Crystal & Space group & Functional & Work function difference ΔΦ between the two faces of a free-standing layer [eV] \\
\hline
Bi$_2$OSe$_2$ & #129 & r2SCAN+rVV10 & 0.00 \\
Ge$_2$Te$_3$ & #12 & r2SCAN+rVV10 & 0.00 \\